Simulation summary

compound & system & functional & remark & TS energy relative to separated reactants [eV] & activation barrier relative to the adsorbed state [eV] \\
\hline
amorphous SiO2 with 4.1 OH per nm² & reaction [CH3O3S]* + Hf(NMe2)4 → NMe2* + [CH3O3S]Hf(NMe2)3 (Hf(NMe2)4 = tetrakis(dimethylamido)hafnium) at a full inhibitor layer of methanesulfonic acid (bound by MeSO3H + OH* → CH3SO3* + H2O; 3.4 per nm²), less one molecule per cell,, 1.45 nm² cell & ωB97M-V//r²SCAN+rVV10 & not checked against measurements; a higher saddle may lie on the way; an unconfirmed saddle; one patch of a glass that a learned potential made; the slab has a lower form & -0.70 & 0.22 \\